hexagonal V3NbTa2N6 (space group P-6), neutral vanadium on the Ta site (site 2 of 2), 36-site supercell, all Δμ = 0 relative to the elemental phases | HSE (remark: doubtful: it includes the strain energy of another functional's geometry) | defect formation energy 0.91 eV